First-principles data

| compound | case | method | remark | result |
|---|---|---|---|---|
| cubic scandium sesquioxide | C interstitial migration, path: the lowest for long-range travel, charge -2 | PBEsol | not checked against measurements | barrier height for migration 1.88 eV |
| regular Ge-Ge bond near the nitrided GeO2/Ge(001) interface | at a depth of 0.1 Å in amorphous GeO2 from interface 2, with 3 Ge and 1 O nearest neighbors | HSE06 | one site in one model; one charge is only metastable; not converged with the cell's size; this method missed its lab check | thermodynamic transition level ε(0/-1) relative to the Ge valence band maximum 2.02 eV; thermodynamic transition level (0/-1), energy below the conduction band minimum of Ge -1.36 eV; (0/-1) charge transition level above the a-GeO2 VBM 5.37 eV; separation between the amorphous GeO2 conduction-band edge and the 0/-1 trap level, E_C − E_t -0.18 eV |
| the reaction AlHI2* → AlHI* + I* on Al-terminated Ni2Al3(10-11) | - | optB88-vdW//rev-vdW-DF2 | this method puts whole depositions too far uphill | ΔE of reaction with adsorbates at infinite separation -0.08 eV |
| the transition state of the gas-phase silylation PtCl2(CO)2 + Si2Cl6 → Pt(SiCl3)Cl(CO)2 + SiCl4 | singlet path | ωB97X-D3(BJ) | - | breaking Pt–Cl bond length 2.49 Å; Mayer bond order (MBO) of the Pt–Cl bond being broken 0.38; Si···Si distance (breaking bond) 2.59 Å; Mayer bond order of the scissile Si–Si bond 0.69; Pt-Si distance (forming bond) 2.71 Å; Mayer bond index for the forming Pt-Si bond 0.19 |
| uncovered (111) face of iridium | C atom (in C10H9Co2O4; bonded to 3 H and C; one of 3 alike) of reacted dicobalt hexacarbonyl tert-butylacetylene (split into C10H9Co2O4 (on Ir), 2 × CO (on Ir) and H (on Ir)), 0.63 nm⁻² coverage | r2SCAN ΔSCF on r2SCAN+rVV10 geometries | not checked against measurements; other products may be lower; a charge-transfer final state, so the main line may lie higher | core-level C 1s binding-energy shift (relative to C bonded to 3 H and C in gaseous CCTBA, after adding the adsorbate-free surface's work function) -1.35 eV; final-state (screening) part of the C 1s shift (relative to C bonded to 3 H and C in gaseous CCTBA, after adding the adsorbate-free surface's work function) -1.58 eV |
| monoclinic zirconium(IV) oxide | Ca–C complex (Ca_{Zr}–C_{O}), most stable configuration of each charge state | HSE06 | not checked against measurements | relaxation volume in charge state +4 with the Fermi level at the valence band maximum 17.2 Å3; relaxation volume (charge state +4, electron reservoir at the CBM) 14.9 Å3; dE_f/dε_∥ ((001) biaxial strain, tension positive, charge state +4, E_F = E_VBM) -167 meV/%; dE^f/dε under [100] uniaxial tension, charge state +4, E_F = E_V -74 meV/% |
| Mo(110) without adsorbates | one impact of a neutral 50 eV Ar atom, at normal incidence, lateral offsets 0.87 Å from Mo at the top and 0.84 Å from Mo 2.1 Å down from the top, surface at 0 K, at F_max on the projectile | r2SCAN+rVV10 on r2SCAN geometries | not checked against measurements; one trajectory, not a mean | potential energy with respect to the substrate at rest and the projectile at infinite separation 25.00 eV |
| layered hexagonal BeO alloyed with Zn (8.33% of the cation sublattice), flat layers imposed | σ = 0, single SQS configuration, Be44Zn4O48 | LDA | not checked against measurements | lattice parameter a 2.739 Å; c lattice parameter 4.752 Å |